Computed values

Calculations on TaNbAsP (Imm2, no. 44) (-2% biaxial strain in the (001) plane) with DFT-PBE yield a density of states within about 0.2 eV of the Fermi energy of 0.165 states/eV per atom, a strain energy of 14.70 meV per atom and an avg. in-plane stress (+ = tension) of -6.974 GPa.
Calculations on NiCu7In4 (P-3m1) (at 8 GPa) with DFT-r2SCAN yield a volume per atom of 13.8 Å^3/atom.
With DFT-r2SCAN, we obtain for Zr4HfN5 (R-3m, no. 166) a density of states within about 0.2 eV of the Fermi energy of 0.315 states/eV per atom.
Calculations on Sb3GaP4 (Cm) (on the lattice of In3GaP4) with DFT-PBE yield a density of states within about 0.2 eV of the Fermi energy of 0.400 states/eV per atom.